DFT results

formula	symmetry	case	theory	remark	result
AlH2(EtCp) adsorbed on Al-terminated RuAl(100)	-	-	RPBE//rev-vdW-DF2	the same calculation in rev-vdW-DF2 missed its lab check on binding energies	harmonic free energy of adsorption at 10 Pa (200 °C) -0.02 eV; harmonic free energy of adsorption at 10 Pa (300 °C) 0.28 eV; harmonic free energy of adsorption at 10 Pa (400 °C) 0.58 eV
V_O–2H complex in low-density a-InGaZnO₄ (5.24 g/cm³)	-	site-averaged	HSE06 (relaxed in HSE06) + transition-state theory with r2SCAN prefactors	a learned potential made the glass; not checked against measurements	log10 of the lowest-barrier hop's rate per second (charge 0, from two H on metals to one H on metal and a hydroxyl, at 100 °C) -7.3; log10 of the lowest-barrier hop's rate per second (charge 0, from two H on metals to one H on metal and a hydroxyl, at 250 °C) -1.4; log10 of the lowest-barrier hop's rate per second (charge 0, from two H on metals to one H on metal and a hydroxyl, at 400 °C) 2.0
an N dangling bond (backed by two Si and one Al) near the interface of Si3N4 on the polar faces of Al0.25Ga0.75N	-	1.1 Å into the amorphous Si3N4 from interface 1, the metal face, (0001), of Al0.25Ga0.75N against Si3N4	HISS	one site in one model; shallow levels aren't counted; the carrier is trapped on other atoms nearby	stable charge with the Fermi level at the VBM of Al0.25Ga0.75N 0.00 e; stable charge with the Fermi level at the CBM of Al0.25Ga0.75N -1 e
Co(0001), with a full layer of H in fcc hollows	-	band of the in-plane vibration of H bonded to three Co (the 4th highest in wavenumber of 4 such; 6 modes per cell), 0.8 nm² cell	PBEsol	not checked against measurements	infrared intensity (per cell, field normal to the surface) 0.0 km/mol
W(CO)6 adsorbed on TiN(111), with a full layer of O in the places of the next N	-	coverage 1.08 per nm², intact	r2SCAN+rVV10	an idealized termination	shortest nonbonded distance from adsorbate O to surface Ti 3.48 Å
the reaction CH* → C* + H* on Hf/N-terminated HfN(100)	-	-	rev-vdW-DF2	the program warned about an electronic state	C-H distance in the transition state (breaking bond) 1.86 Å; magnitude of the transition state's imaginary frequency (rigid slab) 905 cm-1; net Bader charge on the adsorbate in the transition state -0.72 e; zero-point correction to the forward barrier -0.17 eV
SiCl₃N(C(CH₃)(NCH(CH₃)₂))(CH(CH₃)₂)* → SiCl₂N(C(CH₃)(NCH(CH₃)₂))(CH(CH₃)₂)* + Cl* on Si-terminated CoSi₂(111)	-	-	optB88-vdW//rev-vdW-DF2	not checked against measurements; a lower, chelated state may have been missed	reaction energy (each species adsorbed separately) -1.37 eV
bare Al(111)	-	surface Al atom (bonded to 9 Al, and to Ti of the adsorbate; level with the adsorbate-free surface's top heavy atom; one of 2 alike) beside intact adsorbed TiCl4, coverage 0.91 per nm²	PBEsol ΔSCF on r2SCAN+rVV10 geometries	its lab check passed, but had no case like this	core-level Al 2p3/2 binding energy (from the Fermi level, calibrated to one measured line) 72.54 eV; core-level Al 2p3/2 binding-energy shift (relative to the substrate's own line) -0.11 eV
gaseous MoOCl(OEt)⁻	-	doublet, anion of: chloro(ethoxo)oxomolybdenum	ωB97X-D3(BJ)	-	shortest Mo-O distance (center to ligand) 1.677 Å; longest Mo-O distance (center to ligand) 1.941 Å; Mo-Cl distance 2.352 Å; smallest Cl-Mo-O angle 118 degrees; largest Cl-Mo-O angle 119 degrees; O-Mo-O angle 123 degrees
gas-phase abstraction from TiI₄ by CH₃ to form TiI₃ and CH₃I	-	-	r2SCAN-D4//ωB97X-D3(BJ)	the same calculation in ωB97M-V missed its lab check on transition metals' reaction enthalpies	reaction enthalpy at 298 K 34.6 kJ/mol
BaHg2Tl2	P42/mnm	r2SCAN structure	LAK	-	mean Fermi velocity 4.79 ×10⁵ m/s
gas-phase dissociative ionization e⁻ + AsH2Ph → AsHPh⁺ + H + 2 e⁻	-	-	B2GP-PLYP-D3(BJ)//ωB97X-D3(BJ)	not checked against measurements	thermochemical threshold energy at 0 K 10.39 eV
the gas-phase reaction As(OH)3 → As(OH)2 + OH	-	-	PBE0-D3(BJ)	-	As-O distance to the leaving ligand in the reactant 1.794 Å; total Wiberg-Mayer bond order to the leaving ligand 0.80; relaxed force constant of the bond that breaks 340 N/m; Bader charge on the leaving ligand in the reactant -0.62 e; electronic dissociation energy to unrelaxed fragments 388 kJ/mol
hydroxylated wurtzite ZnO(0001) with a bridging OH density of 5.6 × 10¹⁴ cm⁻²	-	surface O atom (bonded to H and 2 Zn; 0.2 Å above the adsorbate-free surface's top heavy atom) beside the adsorbed product of the step O-GaEt2* + H2O → O-GaEt(OH)* + C2H6 (earlier: GaEt3 binds at O-H and loses Et as C2H6), areal coverage of 0.92 per square nanometer	r2SCAN on r2SCAN+rVV10 geometries	the slab has an unscreened polarization field; the product may have lower forms	Bader charge of O (ground state) -1.27 e; Bader charge of O (with the core hole, counting its charge) -0.81 e
a-InGaZnO (In:Ga:Zn = 1:1:2)	-	O atom (bonded to 1 Ga and 2 Zn; 3.55 Å from the defect) at an O vacancy holding one H (charge -1; as H on metal; the missing O was bonded to 1 In and 2 Zn; nearest metals Zn at 1.6 Å, Zn at 1.9 Å, In at 2.0 Å, Zn at 3.0 Å and Zn at 3.1 Å)	LAK on r2SCAN geometries	such values missed their lab check; a learned potential made the glass; it may ionize in a larger cell; metals trap two of the electrons, and in HSE06 such forms are almost never as stable as charge +1; the sign means little, as η is near 1	quadrupole coupling C_Q of ¹⁷O -4.05 MHz
TiN(001)/m-HfO₂(010)/TiN(001) (+3.7 O/nm²)	-	O atom (bonded to 3 Hf at 2.02 to 2.16 Å; 2.7 Å from the defect's centre; 4.4 Å into the monoclinic HfO2(010) from the electrode's outer plane) at C on O's site (2.2 Å into the monoclinic HfO2(010) from the electrode's outer plane) in a stack	PBEsol ΔSCF on r2SCAN geometries	atoms' shifts narrowly missed their lab check; one small model of the interface	core-level O 1s binding-energy shift (relative to the same atom without the defect) -0.33 eV; initial-state part of the O 1s shift (relative to the same atom without the defect) -0.17 eV; final-state (screening) part of the O 1s shift (relative to the same atom without the defect) -0.16 eV